Computed values

A C atom (in C5H13OSi; bonded to 3 H and C; one of 2 alike) of the adsorbed product of the step O-SiMe2(NMe2)* + iPrOH → O-SiMe2(OiPr)* + HNMe2 (earlier: SiMe2(NMe2)2 binds at O-H and loses NMe2 as HNMe2) on α-cristobalite SiO2(101) with 4.9 single silanols per nm² (coverage 0.61 per nm²) was studied in HSE06 ΔSCF on r²SCAN+rVV10 geometries (remark: not checked against measurements; the product may have lower forms), where its core-level C 1s binding-energy shift (relative to C bonded to 3 H and C in gaseous iPrOH) equals -0.03 eV.

A C atom (bonded to H and 2 C; one of 5 alike) of intact adsorbed aniline on amorphous HfO2 with a surface OH density of 6.7 nm⁻² (coverage 0.84 per nm²) was studied in PBEsol ΔSCF on r²SCAN+rVV10 geometries (remark: not checked against measurements; one small patch, and a learned potential made the glass), where its core-level C 1s binding-energy shift (relative to C bonded to H and 2 C in gaseous aniline, 1.39 and 1.40 Å from its heavy neighbours) equals -0.50 eV.